compound & space group & functional & calculated band gap E$_g$ [eV] \\
\hline
In$_2$CaP$_2$ & R$\bar{3}$m & HSE06+D3 & 1.23 \\
Al$_2$AsSCl & Pmm2 & HSE06 hybrid DFT & 1.61 \\